{"formula": "CdBiS2Br", "sg": "C2/m", "xc": "DFT-r2SCAN", "computed band gap [eV]": 2.14}
{"formula": "Na2SnBi5", "sg": "I4/mmm, No. 139", "xc": "DFT-r2SCAN", "computed band gap [eV]": 0.00}